Computed values

[DD-PBE0 on HSE06 geometries] wurtzite ZnO in P63mc, Cu on Zn's site next to Li on Zn's site, charge 0, spin 1, about Cs symmetry, nucleus: Cu with 4 O at 1.85 to 1.92 Å, part of the defect and with the most spin (remark: not checked against measurements): ⁶³Cu NQCC (eQV_zz/h) = 57.1 MHz
[HSE06] baddeleyite-type HfO2, (In_Hf + Cu_i) complex, charge -1, spin 1/2, about C1 symmetry, nucleus: Cu with 3 O at 1.96 to 2.27 Å, 1 In at 2.58 Å and 3 Hf at 2.58 to 2.76 Å, part of the defect and with the most spin (remark: not checked against measurements; this charge is never the stable one): ⁶³Cu NQCC (eQV_zz/h) = -45.9 MHz, electric field gradient asymmetry parameter = 0.45
[HSE06] BN in F-43m, Cu on B's site, charge +1, spin 3/2, about Td symmetry, nucleus: Cu with 4 N at 1.80 Å, part of the defect and with the most spin (remark: not checked against measurements): ⁶³Cu NQCC (eQV_zz/h) = 0.00 MHz
[r2SCAN on HSE06 geometries] α-quartz SiO2 in P3221, S on O's site next to interstitial Cu, charge 0, spin 1/2, about C1 symmetry, nucleus: Cu with 2 O at 2.15 to 2.22 Å, 1 S at 2.22 Å and 1 Si at 2.26 Å, part of the defect and with the most spin (remark: not checked against measurements; this charge is never the stable one): ⁶³Cu NQCC (eQV_zz/h) = -20.8 MHz